Σ43 (761)[-111] symmetric tilt grain boundary in bcc Nb | r2SCAN (remark: not checked against measurements) | work of separation to the crystal's plain, relaxed faces 3.92 J/m² | work of cleaving the perfect crystal on the boundary's planes 4.65 J/m²
(110)/(114)[11̄0] asymmetric tilt CSL boundary (Σ = 3) in B1-phase TiC | r2SCAN (remark: not checked against measurements; may depend on the cell's size) | work of separation to the crystal's plain, relaxed faces 5.37 J/m²